According to DFT-PBE, CdO [Fm-3m] (+1.6% uniaxial strain along [111]) has a mean density of states in a window of roughly ±0.2 eV centred on E_F of 0.040 states/eV per atom.